| Compound | Space group | Method | Remark | Enthalpy of mixing ΔH_mix from the R3m end members TlLiIBr and KLiIBr [meV/atom] |
|---|---|---|---|---|
| K2TlLi3I3Br3 | Cm | DFT-PBE | doubtful: it includes the strain energy of another functional's geometry | -1.040 |